Computed values

According to TASK, an N vacancy with added H and F near the interface of Al2O3 on GaN(0001) (in the GaN, 1.5 Å away from interface 1 with Al$_{2}$O$_{3}$, gallium face (0001)) (remark: one site in one model; the same calculation in HSE06 missed its lab check) has a transition level above valence band of GaN (+1/-1) of 2.39 eV.
At the hybrid DFT (HSE06) level, a Ge interstitial defect ($\mathrm{Ge_{i}}$) in BN (boron nitride) (F-43m, cubic) (lowest-energy state along the hop path) (remark: a rival form or path lies close; not checked against measurements) shows a relaxation volume (charge +2, Fermi level at the valence band top) of 20.7 Å³ and a relaxation volume (charge +2, Fermi level at the conduction band bottom) of 21.8 Å³.
At the hybrid DFT (HSE06) level, Si at the Al position (SiAl) in θ-aluminium oxide (C2/m, monoclinic) (charge 0, spin 1/2, on the Al site with 4 O at a mean 1.77 Å, about C1 symmetry, nucleus: Al with 6 O at 1.82 to 2.01 Å, 3.28 Å from the atom with the most spin) (remark: this charge is never the stable one; the isotropic part lacks core polarization) shows a principal ²⁷Al hyperfine value (smallest in size) of 79.5 MHz, a principal ²⁷Al hyperfine value (middle in size) of 79.5 MHz and a principal ²⁷Al hyperfine value (largest in size) of 90.7 MHz.
According to ωB97X-D3(BJ), gaseous V(OH)(OEt)3 (name: triethoxo(hydroxo)vanadium) has a Hirshfeld charge on the V atom of 0.56 e, a Hirshfeld charge on the hydroxo ligand of -0.18 e, a least positive Hirshfeld charge on one ethoxo ligand of -0.15 e, a most positive Hirshfeld charge on one ethoxo ligand of -0.12 e, a Hirshfeld spin population on the V atom of 0.93 and a Hirshfeld spin population on the hydroxo ligand of 0.03.
According to HISS + one-dimensional multiphonon theory with HSE06 coupling, B at the Si position neighboring Ge at the Si position (BSi–GeSi) in quartz (silicon dioxide) (P3$_{2}$21, trigonal) (total spin moment of 1 μB in the -2 charge state and 0 μB in the -3 charge state, with a metastable structure in the -2 charge state) (remark: it has rearranged away from the named sites; one charge is never the lowest (negative U); the pair isn't bound at some charges; an unsure charge correction; the repulsion is overstated; such values missed their lab check badly, and real capture can be far faster) has a direct multiphonon capture cross-section at 300 K (electron capture at charge -2) of 1e-24 cm².
According to r2SCAN on r2SCAN+rVV10 geometries, intact adsorbed SiCl4 on amorphous HfO$_{2}$ surface at a coverage of 6.7 F atoms per nm² (coverage = 0.84/nm2) (remark: one small patch, and a learned potential made the glass; the surface is metastable, as it has a lower form; at best metastable, as a reacted form is lower) has a shift of the vacuum level by the adsorbate (relative to the adsorbate-free surface) of -0.39 eV.
At the r2SCAN ΔSCF on r2SCAN+rVV10 geometries level, an O atom (in ClMoO2; bonded to Mo; accepting an H bond from O) of the adsorbed product of the step O-H* + MoO2Cl2 → O-MoO2Cl* + HCl on TiO$_{2}$(001) (anatase, hydroxylated, terminal OH at 4.7 nm⁻²) (coverage = 0.78/nm2) (remark: its lab check passed, but had no case like this; the real surface's full reconstruction is left out; the product may have lower forms) shows a core-level O 1s binding-energy shift (relative to the substrate's own line) of 1.09 eV, an initial-state part of the O 1s shift (relative to the substrate's own line) of 0.83 eV and a final-state (screening) part of the O 1s shift (relative to the substrate's own line) of 0.26 eV.
According to HISS, substitutional Se neighboring substitutional Zn (SeSi–ZnSi) in diamond cubic silicon (Fd-3m, cubic) (net magnetization 1 μB (q = +1), 0 μB (q = 0)) (remark: such values missed their lab check) has a relaxation energy (charge +1, from the geometry of charge 0) of 0.15 eV, a Huang Rhys factor (charge +1, from the geometry of charge 0) of 5.8, an effective phonon energy (charge +1, along the +1/0 configuration coordinate) of 25 meV, a relaxation energy (charge 0, from the geometry of charge +1) of 0.19 eV, a Huang Rhys factor (charge 0, from the geometry of charge +1) of 6.4 and an effective phonon energy (charge 0, along the +1/0 configuration coordinate) of 30 meV.
At the ωB97X-D3(BJ) level, the gas-phase proton-transfer reaction TaCl$_{2}$F$_{3}$ + HCl → TaCl$_{3}$F$_{2}$ + HF shows a Ta-Cl distance (new bond in the first product) of 2.27 Å, a Ta-Cl Mayer bond order (new bond in the first product) of 1.20, a Hirshfeld charge on the Ta in the first product of 0.74 e, a H-F distance (new bond in the second product) of 0.93 Å and a H-F Mayer bond order (new bond in the second product) of 0.97.
At the RPBE level, S substituting for Cu at the Σ5 (210)[001] symmetric tilt grain boundary in fcc Cu (one S atom per 0.14 nm² of boundary, pulled along its normal at 0 K with the lateral lattice held, 30-site bicrystal 3.6 Å across at its narrowest with boundaries 12 Å apart) (remark: not checked against measurements; less sure, as a step didn't converge; the boundary with S gave way in part first, so it may depend much on the loading steps) shows a change in the ideal tensile strength from the clean boundary's of -32.9 %.
At the RPBE on r2SCAN geometries level, La diffusing by the vacancy mechanism in RuSi (ruthenium monosilicide) (Pm-3m, cubic) (replacing silicon, with a silicon-site vacancy as its partner) (remark: the same calculation in r2SCAN missed its lab check) shows an activation energy of diffusion at a fixed vacancy concentration of 1.29 eV.
According to HSE06 on r2SCAN geometries, Nb_Ga-doped α-Ga$_{2}$O$_{3}$ (R-3c) at 6.25% Ga-site occupancy (2.6×10^21 cm^-3) (periodic dopants in the neutral charge state, lattice vectors of the r2SCAN-relaxed undoped host, spin-orbit effects omitted) (remark: not checked against measurements) has a calculated mean energy of the majority-spin impurity band in the gap (above the valence band edge) of 4.22 eV, a calculated bottom of the majority-spin impurity band in the gap (above the valence band edge) of 4.18 eV, a calculated top of the majority-spin impurity band in the gap (above the valence band edge) of 4.26 eV, a filling of the majority-spin impurity band in the gap of 100 %, a share on Nb of the majority-spin impurity band in the gap of 80 % and a share on Nb's neighbors of the majority-spin impurity band in the gap of 11 %.
At the r2SCAN+rVV10//rev-vdW-DF2 level, the reaction CCO* → C2* + O* on Rh(111) precovered with 3.0 CHC per nm² (1.01 nm² cell) (remark: not checked against measurements; the slab's lower magnetic state isn't used) shows a reaction energy (each species adsorbed separately) of 1.08 eV.
At the RPBE level, the Pt–vacancy pair (PtW–VW) in W (tungsten) (Im-3m, cubic) (lowest-energy state along the hop path) (remark: the same calculation in PBEsol missed its lab check) shows a lowest principal value of the elastic dipole (positive if it expands the crystal) of -13.7 eV, a middle principal value of the elastic dipole (positive if it expands the crystal) of -10.7 eV and a highest principal value of the elastic dipole (positive if it expands the crystal) of -10.7 eV.
According to r2SCAN on r2SCAN+rVV10 geometries, a surface P atom (bonded to 3 In, and to Ti of the adsorbate; 0.2 Å below the adsorbate-free surface's top heavy atom) beside the adsorbed product of the step Ti(NMe2)4 → Ti(NMe2)3* + NMe2* on bare InP(110) (coverage 0.68 per nm²) (remark: the product may have lower forms) has a Bader charge of P (ground state) of -1.06 e and a Bader charge of P (with the core hole, counting its charge) of -1.02 e.
According to HSE06//r2SCAN+rVV10, initially bare α-MoO3(010), after adsorbing 5.4 HCl per nm² (1.29 nm² cell) (remark: a rebuilt layer, which a real surface needn't reach; the slab may be too thin) has a shift of the vacuum level from the unmodified surface (against the potential deep in the slab) of -0.41 eV.
According to LAK on r2SCAN geometries, hexagonal wurtzite CdSe (P6₃mc) containing 4.9×10²⁰ I per cm³ on Se sites, 2.78% of them (periodically arranged neutral impurities, cell dimensions from r2SCAN+rVV10 for the undoped crystal, no spin-orbit interaction) (remark: not checked against measurements) has a calculated band gap of the undoped host of 1.469 eV.
At the r2SCAN+rVV10 level, the reaction NH3 → NH2* + H* (dissociative adsorption) on clean GaAs(110) (cell cross-section 1.35 nm² parallel to the surface) shows a length of the new H-As bond in the product of 1.54 Å and a length of the new N-Ga bond in the product of 1.82 Å.
At the PBEsol on HSE06 geometries level, La at the Zr position neighboring Y at the Zr position (LaZr–YZr) in HfZrO$_{4}$ (HZO) (Pc, monoclinic) (polar orthorhombic phase, Hf and Zr in alternate (001) planes, charge -1, spin 1/2, about C1 symmetry, nucleus: Zr with 7 O at 2.05 to 2.21 Å, 3.11 Å from the atom with the most spin) (remark: this charge is never the stable one; the isotropic part lacks core polarization) shows an axial ⁹¹Zr hyperfine coupling b (A∥ = a + 2b) of 0.17 MHz.
According to RPBE, B diffusion along the coincidence interface of Rh(111) with N-terminated WC-type TaN(0001) (matched at 16:13 surface cells, rotated by 13.9°, TaN strained by 1.5% and 1.5%) (remark: the same calculation in r2SCAN missed its lab check; an idealized interface) has a migration barrier of the interstitial B (along [-101]) of 1.47 eV and a migration barrier of the interstitial B (along [1-21]) of 1.47 eV.
At the HSE06 (partly with r2SCAN force constants) + T-matrix level, Ga at the In position (GaIn) in c-indium sesquioxide (In site with S$_{6}$ symmetry, neutral charge state) (remark: not checked against measurements) shows a lowest resonant phonon-scattering frequency (sharp or broad, from the scattering phase shifts) of 3.9 THz.
At the r2SCAN-D4/SMD//B3LYP-D4 with no outer waters level, the binding of the NO$_{3}$⁻ anion to [Ba(H$_{2}$O)$_{9}$]²⁺ yielding [Ba(NO$_{3}$)(H$_{2}$O)$_{8}$]⁺ + H$_{2}$O in water (ligand, in any protonation state: nitrate) (remark: the same calculation in ωB97M-V/SMD missed its lab check; the method's mean absolute error on like measurements is 10.1 log units) shows a log10 of the binding constant at 25 °C of 1.4.
According to PW6B95-D3(BJ)//ωB97X-D3(BJ), the gas-phase proton-transfer reaction Al(C$_{2}$H$_{5}$)$_{2}$(NH$_{2}$) + NH$_{3}$ → Al(C$_{2}$H$_{5}$)(NH$_{2}$)$_{2}$ + C$_{2}$H$_{6}$ has a reaction enthalpy at 298 K of -99.0 kJ/mol.
At the harmonic transition-state theory on rev-vdW-DF2 level, SiH$_{3}$I* → SiH$_{2}$I* + H* on the Sc/Si-terminated ScSi(010) surface (lattice constants c < a < b) (remark: this method missed its lab check on barriers; a bond is so stretched that an adsorbate may be little more than its pieces; the path may rise further; the barrier may be far too high, as the path may not begin at the reactant's lowest pose; it probably has a faster way to split; only an estimate, as no saddle converged) shows a log10 of the backward rate constant in s⁻¹ (300 °C, per site at unit coverages) of -3.2.
At the RPBE//rev-vdW-DF2 level, CHOH/NiAl(100) (Al-terminated) (remark: the same calculation in rev-vdW-DF2 missed its lab check) shows a formation energy (against CH4(g), H2O(g) and H2(g)) of 1.50 eV.
At the LC-ωPBE-D3(BJ)/SMD//B3LYP-D4 level, the Si-Ge oxidation reaction of SiF$_{3}$-Ge(SiH$_{3}$)$_{3}$ (a molecular model of SiGe) with aqueous peroxyacetic acid (extra explicit H2O: 3, etchant: 1 mol/L, reaction type: multistep oxidation) (remark: this method missed its lab check) shows a Gibbs energy of the product complex relative to the separated reactants (25 °C) of -426.9 kJ/mol.
At the harmonic transition-state theory on r2SCAN+rVV10//rev-vdW-DF2 level, the reaction CH3CH(CH3)OH* → CH3CH(CH2)OH* + H* on Ru(0001) precovered with 4.9 C2H5 per nm² (1.02 nm² cell) (remark: the same calculation in rev-vdW-DF2 missed its lab check on clean surfaces' barriers; the layer has a lower arrangement that the search missed; the search may have missed a lower arrangement of the layer; any barrier to entering the layer is left out; may be too fast, as any rise to the separated fragments isn't counted) shows a log10 of the reaction probability per collision from the gas (300 °C, if the layer doesn't block it) of -4.9.
According to hybrid DFT (HSE06), C substituting for Si near the interface of nitrided SiO$_{2}$ with 4H-SiC(11-20) (4H-SiC side, 0.9 Å from interface no. 1) (remark: one site in one model; shallow levels aren't counted) has a stable charge with the Fermi level at the VBM of 4H-SiC of 1 e and a stable charge with the Fermi level at the CBM of 4H-SiC of 0.00 e.
According to DFT (r2SCAN), Er at the Ta position (ErTa) in orthorhombic SBT (Cmc2$_{1}$, orthorhombic) has a Bader charge of the Er atom (defect charge 0) of 2.20 e and a Bader charge of the Er atom (defect charge -2) of 2.18 e.
At the HSE06 on r2SCAN geometries level, an O atom (bonded to 4 In at 2.14 to 2.26 Å) in non-crystalline In-Zn oxide of metal composition In:Zn = 5:1 (non-defective cell, melt-quench realization 5) (remark: such values missed their lab check; a learned potential made the glass; the sign means little, as η is near 1) shows a quadrupole coupling C_Q of ¹⁷O of -1.97 MHz.
According to ωB97M-V/C-PCM//B3LYP-D4, the aqueous cleavage of the Ta-N bond of TaO(OH)2-NHTaO(OH)2 (a cluster model of the oxidised surface of a nitride of Ta) by acid hydrolysis with H3O⁺ (3 further explicit waters, etchant at 1 mol/L, hydrolysis) (remark: this method missed its lab check; the change with temperature is unreliable; the metal has fewer neighbors than in many solids, so may react far more easily than its film; the metal may hold too few waters; ωB97M-V's barriers on metals are below measured ones; forms with a further bridge, which can be much lower, were left out) has a log10 of the Eyring rate per bond in s⁻¹ (80 °C, 1 mol/L of etchant) of 3.2 and a log10 of the Eyring rate per bond in s⁻¹ (160 °C, 1 mol/L of etchant) of 4.9.
According to hybrid DFT (HSE06), C on O's site with added H near the interface of amorphous SiO2 on amorphous InGaZnO4 (6.4 Å into the amorphous InGaZnO4 from interface 2) (remark: one site in one model; one charge is only metastable; the glass itself may hold the carrier; includes a wider rearrangement of the stack; an unsure charge correction; its depth differs with its charge; this method missed its lab check) has a transition level above valence band of amorphous InGaZnO4 (+6/+5) of -0.58 eV and a transition level above valence band of amorphous InGaZnO4 (+5/+3) of 2.99 eV.